MoP [P4/nmm] | TPSS | density of states within about 0.4 eV of the Fermi energy 0.441 states/eV per atom